Cu₂GeTe₃ [Cm], vanadium replacing germanium, 1 in 5 by DFT (PBEsol) -> degree of spin polarisation around E_F 8.86 %, net μ_spin per cell 1.525 μB, max. atomic spin moment m_s 1.591 μB
Cu₅AlP [P4/mmm], neutral copper vacancy defect (12-fold site), 28-atom cell, from the pure elements by OFR2 (remark: doubtful: it includes the strain energy of another functional's geometry) -> E_form 0.7 eV
Y3RhNi [P21/m], (010) surface, 3.9 Å film by DFT (r2SCAN) -> DOS within ~0.2 eV of E_F 0.672 states/eV per atom
LaCu₂GaGe [P4/nmm], (100) surface, 4.2 Å film by hybrid DFT (HSE06) -> DOS within ~0.2 eV of E_F 0.728 states/eV per atom
Hf₂CoNi₆ [C2/m], (001) surface, 17.8 Å film by hybrid DFT (HSE06) -> calculated energy gap 0.0 eV
YScGe₂ [Pmc2₁], (010) surface, 5.6 Å film by DFT (PBEsol) -> surface energy σ 1.6 J m-2
MgZrRh [Pnma], iridium replacing rhodium, 1 in 8 by MACE-MPA-0 (machine-learned potential) -> energy of substitution -0.2 eV
HfW₃Mo₄N₈ [Pm] by DFT (PBEsol) -> formation energy -0.6 eV per atom
VSe [Cmcm], platinum replacing vanadium, 1 in 16 by DFT (r2SCAN) (remark: doubtful) -> energy of substitution 2.9 eV
Ge5Si [P21], (100) surface, 11.8 Å film, hydrogen-capped by DFT (PBEsol) -> EA 3.9 eV
ordered Hg₀.₄Zn₀.₆S₀.₄Te₀.₆ [Imm2], (010) surface, 6.4 Å film by hybrid DFT (HSE06) -> EA 3.9 eV
Sn2GeSiO8 [Imm2] by rigid-ion Morse (force field) (remark: without LO-TO splitting) -> maximum zone-center phonon frequency (no LO-TO splitting) 972 1/cm
HfCoSi [I4/mmm], (100) surface, 5.5 Å film by DFT (r2SCAN) -> surface energy σ 2.6 J m-2
BeCd₄SeS₄ [P1] by DFT (r2SCAN) -> v_t (polycrystal) 2.174 km/s, elastic-constant Debye temperature T_D 254.4 K
Cu₈Ti₂Pt [C2/m] by EAM (force field) -> bulk modulus K 101 GPa
WMoSTe3 [Pm], neutral Mo vacancy (8-fold site), 24-atom cell by DFT (LDA) -> DOS within ~0.4 eV of E_F 0.491 states/eV per atom
YIr₂Si₂ [Cmme] by DFT (PBEsol) -> DOS within ~0.4 eV of E_F 0.475 states/eV per atom
BaRhZn₂ [R3m] by DFT (r2SCAN) -> formation energy -0.4 eV per atom
MgSnSi₂O₆ [C2/c], (001) surface, 10.3 Å film by hybrid DFT (HSE06) -> surface energy σ 0.7 J m-2
1T-TaS₂ [P3̄m1], zinc replacing tantalum, 11.1% Zn by r2SCAN+D3(BJ) -> DOS within ~0.4 eV of E_F 0.376 states/eV per atom
LaCrS₃ [Pnma], (001) surface, 6.5 Å film by hybrid DFT (HSE06) -> surface energy σ 0.8 J m-2
Ir₂Pt, thin (010)-oriented layer, about 12 Å thick, with Co for the outermost Ir by vdW-DF-cx -> DOS within ~0.2 eV of E_F 1.458 states/eV per atom, degree of spin polarisation around E_F -7.08 %, max. atomic spin moment m_s 1.619 μB
LiCaGaF₆ [P312], (112̄0) surface, 5.1 Å film by hybrid DFT (HSE06) -> ionization potential (IP) 9.9 eV
Y2Co2Ga [P4/mbm], neutral Y vacancy, 30-atom cell, from the pure elements by hybrid DFT (HSE06) (remark: doubtful: it includes the strain energy of another functional's geometry) -> E_form 2.4 eV
AgCd₂AlTe₄ [I4̄2m], antimony replacing tellurium, 1 in 16 by hybrid DFT (HSE06) -> calculated maximum gap around the Fermi energy 1.448 eV, calculated E_gap (HOMO-LUMO) 0.000 eV
BaSi2 [P4332], Cd substituting for Si, 3.12% Cd by HISS -> calculated maximum gap around the Fermi energy 0.485 eV, calculated E_gap (HOMO-LUMO) 0.485 eV; vs experiment: undoped BaSi2 (phase not stated): band gap 1.3 eV (approximate value)
Ca₃SeC₃ [P6̄m2] by rSCAN -> V/N 19 Å3/atom
Ti2InN [P63/mmc], (10-10) surface, 7.9 Å film by DFT (r2SCAN) -> surface energy σ 2.3 J m-2
ordered MgHf₀.₂₅Zr₀.₇₅Ni₂ [I4/mmm] by DFT (r2SCAN) -> DOS within ~0.4 eV of E_F 0.714 states/eV per atom, enthalpy of mixing ΔH_mix from the P4/mmm end members MgZrNi₂ and MgHfNi₂ 0.546 meV atom⁻¹
Cu₄Si [I4/m], (110) surface, 4.0 Å film by rev-vdW-DF2 (remark: doubtful: it includes the strain energy of another functional's geometry) -> surface energy σ 1.9 J m-2
lithium niobate-type ZnGeO₃, manganese replacing zinc, 1 in 8 by DFT (r2SCAN) -> net μ_spin per cell 5 μB, max. atomic spin moment m_s 4.245 μB
Hf3ZrCN2 [R3m], Cl substituting for N (next to 6 Hf), 1 in 8 by DFT (LDA) (remark: doubtful: it includes the strain energy of another functional's geometry) -> energy of substitution 3.7 eV